Within HISS, an O vacancy near the interface of Al2O3 on In0.5Ga0.5As(110) (1.8 Å into the amorphous Al2O3 from interface 2, the lower (110) face of In0.5Ga0.5As against Al2O3, at a site bonded to 3 Al) (remark: one site in one model; shallow levels aren't counted) is found to have a charge state with the lowest formation energy at every Fermi level in the In0.5Ga0.5As gap of 0.00 e.